DFT results

AlAg2Cu5 [C2/m] by r²SCAN (remark: doubtful: it includes the strain energy of another functional's geometry) -> formation energy per atom 0.02 eV atom⁻¹
rhombohedral hafnium ruthenium antimonide (Hf₃Ru₄Sb) [No. 166] by SevenNet-0 (machine-learned potential) -> formation energy per atom -0.65 eV atom⁻¹
tetragonal nickel palladium silicide (NiPdSi₂) [No. 99] by r²SCAN -> formation energy per atom -0.38 eV atom⁻¹
tetragonal Al₅PBi₂Sb₂ [No. 119] by HSE (remark: doubtful: it includes the strain energy of another functional's geometry) -> formation energy per atom -0.22 eV atom⁻¹
tetragonal ordered TiFeRhGa₀.₅Al₀.₅ [No. 115] by RPA@r2SCAN (remark: doubtful: it includes the strain energy of another functional's geometry) -> formation energy per atom -0.71 eV atom⁻¹
monoclinic Sc₃AsS₃ [No. 11] by HSE -> formation energy per atom -1.93 eV atom⁻¹
orthorhombic intermetallic Zr₂NbRh₂ [No. 71] by optB88-vdW -> formation energy per atom -0.50 eV atom⁻¹
tetragonal ordered CdS₀.₂₅Se₀.₅Te₀.₂₅ [No. 115] by HSE -> formation energy per atom -0.69 eV atom⁻¹
SrFeRhAs2 [F222], F222 order by PET-OMat-S (machine-learned potential) -> formation energy per atom -0.68 eV atom⁻¹
monoclinic ordered In₁.₅Al₀.₅NP [No. 8] by PET-MAD-S 1.6 (machine-learned potential) -> formation energy per atom -0.25 eV atom⁻¹
Ti7Ga2O6 [C2/m] by HSE (remark: doubtful: it includes the strain energy of another functional's geometry) -> formation energy per atom -2.25 eV atom⁻¹
rhombohedral GaAl₆N₄As₃ [No. 160] by BEEF-vdW (remark: doubtful: it includes the strain energy of another functional's geometry) -> formation energy per atom -0.44 eV atom⁻¹